rev-vdW-DF2 run on substitutional Sb on the Mo site in freestanding 2H-MoSe2 monolayer (remark: a lower bound, as the guest's own compounds aren't counted; not checked against measurements) finished: formation energy of the neutral defect (Mo-rich, Sb from solid Sb) = 4.65 eV, formation energy of the neutral defect (Se-rich, Sb from solid Sb) = 2.80 eV